DFT results

crystal  symmetry  functional  density of electronic states at εF [per eV per atom]
Ir₂RhCr  Amm2  r2SCAN  0.85
RhRuLu₂  Fm-3m  r2SCAN  0.43
MnTaHf  Imma  r2SCAN  0.78
Sc4IrGa3  Pmm2  r2SCAN  0.63
Zr4NbPd3  P4/mmm  r2SCAN  0.92
Ni₄Y₁₁Ge₆  C2/m  r2SCAN  0.58
D024 TiPt3  P63/mmc  r2SCAN  0.24
Pd₂IrNb₂  Immm  r2SCAN  0.81
Ga₅ZnRh₆  Cmmm  r2SCAN  0.16
YIr6Ge3Si  P-6m2  r2SCAN  0.32
Ag₂Pt₂Sr₅  Cmce  r2SCAN  0.46
Ti2Nb2In  C2/m  r2SCAN  0.82